H2O on Ru(10-15) in the presence of preadsorbed EtCp (1.8 ligands/nm²) (supercell area of 1.69 nm²) was studied in rev-vdW-DF2 (remark: this method missed its lab check on clean surfaces; the clean surface's cell may differ in width), where its change in adsorption energy from the clean surface (positive if weaker) equals 0.13 eV.